Calculated properties

C8H6O6Pb in #2 by r2SCAN+rVV10 => mean Bader basin volume V_Bader of Pb 21.8 Å^3, mean Bader basin volume V_Bader of H 3.4 Å^3, mean Bader basin volume V_Bader of C 8.2 Å^3, mean Bader basin volume V_Bader of O 15.8 Å^3
CaRh4O8 in R-3m by r2SCAN => n(Rh 4d) per atom summed over filled states 7.2, centroid of the occupied Rh 4d PDOS (EF = 0) -2.75 eV, n(O 2p) per atom summed over filled states 4.9, centroid of the occupied O 2p PDOS (EF = 0) -4.25 eV